DFT results

B interstitial at the (011) twin boundary of C54-type TiSi$_{2}$, most stable interstitial site, one solute atom per 1.13 nm², with a the shortest axis and c the longest by DFT (r2SCAN) (remark: not checked against measurements) => segregation energy relative to an interstitial site in bulk TiSi$_{2}$ (negative = favourable) -0.09 eV
interstitial C at the coincidence interface of C54 TiSi2(001) with Ta-terminated WC-type TaN(0001), 1.38 nm² per solute atom, 7:19 coincidence of surface unit cells, 4.2° in-plane rotation, strain in TaN of -1.2% and -1.8%, a-axis shortest and c-axis longest by DFT (PBEsol) (remark: not checked against measurements; an idealized interface, with no sites tried inside the TaN) => segregation energy for the energetically preferred site, interstitial solute in bulk TiSi$_{2}$ as reference (negative = stable segregation) -2.15 eV
interstitial C at the coincidence interface of C54 TiSi2(001) with Si-terminated 3C-SiC(111), 0.59 nm² per solute atom, 3:7 coincidence of surface unit cells, 10.7° in-plane rotation, strain in SiC of 1.6% and 1%, a-axis shortest and c-axis longest by RPBE (remark: not checked against measurements; an idealized interface, with no sites tried inside the SiC) => segregation energy for the energetically preferred site, interstitial solute in bulk TiSi$_{2}$ as reference (negative = stable segregation) -1.79 eV
interstitial N at the coincidence interface of C54 TiSi2(001) with bcc Ta(110), one solute atom per 1.18 nm², matched at 6:15 surface cells, rotated by 10.7°, Ta strained by 1.6% and 0.2%, with a the shortest axis and c the longest by DFT (r2SCAN) (remark: not checked against measurements; an idealized interface, with no sites tried inside the Ta) => segregation energy for the energetically preferred site, interstitial solute in bulk TiSi$_{2}$ as reference (negative = stable segregation) -3.31 eV